Computed values

| formula | symmetry | theory | incompressibility [GPa] |
|---|---|---|---|
| orthorhombic Al3AsP2 | Cmc2_1 | r2SCAN+D3(BJ)-ATM | 88 |